Calculated properties

formula & case & theory & conduction band minimum below the vacuum level [eV] \\
\hline
zirconium(IV) sulfide & 2D form & HSE06 & 5.11 \\